DFT results

Crystal, Symmetry, Case, Theory, Result
magnesium cadmium sulfide MgCdS2, "P3m1, #156", uniaxial [1-100] strain of +1%, r²SCAN, theoretical band gap 2.46 eV
intermetallic FeCo2Ni, "P-6m2, #187", -, r²SCAN, D(E) averaged from about 0.2 eV below to about 0.2 eV above EF 0.783 states/eV per atom; mean carrier speed at the Fermi energy 3.429 10⁵ m/s; spin polarization near the Fermi level -67.44 %; largest local spin magnetic moment μ_spin 2.724 μ_B